LAK run on ScTiTaO6 (space group P42nm) finished: direction-averaged hole mass mh (harmonic mean) = 2.215 m0
PBE run on SrCaTiSnO6 (space group I-4), -0.5% biaxial strain in the (100) plane (remark: doubtful) finished: direction-averaged hole mass mh (harmonic mean) = 2.160 m0
PBE run on La2ScTaO7 (space group Cmmm) finished: direction-averaged hole mass mh (harmonic mean) = 1.268 m0
PBE run on Ba2ZrTiO6 (space group Amm2) (remark: doubtful) finished: direction-averaged hole mass mh (harmonic mean) = 1.347 m0
LDA run on CaPbF4 (space group P4/mmm) finished: direction-averaged hole mass mh (harmonic mean) = 2.235 m0
GFN1-xTB (tight binding) run on TiSi5C6 (space group P3m1) finished: direction-averaged hole mass mh (harmonic mean) = 1.309 m0
PBEsol run on In2GeSiO7 (space group Cm), +3.6% equibiaxial strain in (001), other strain components zero (remark: doubtful) finished: direction-averaged hole mass mh (harmonic mean) = 1.528 m0
PBE run on Cd5ZnS5Se (space group P3m1) finished: direction-averaged hole mass mh (harmonic mean) = 0.400 m0, isotropic shear modulus μ (Hill approximation) = 17.87 GPa, E_Hill = 48.18 GPa, c11 = 75.92 GPa, c12 = 42.52 GPa